PET-OMat-S (machine-learned potential) predicts that MnSiGe in Fmm2 has a ΔE$_{mix}$ vs. I4/mmm MnSi$_{2}$ and I4/mmm MnGe$_{2}$ of 49.91 meV per atom.